| Crystal | Symmetry | Functional | Mean density of states in a window of roughly ±0.4 eV centred on E$_F$ [states/eV per atom] |
|---|---|---|---|
| InB$_5$P$_6$ | #38 | GFN1-xTB (tight binding) | 0.123 |
| Mo3VSe4Te4 | Cm | r2SCAN+rVV10 | 0.440 |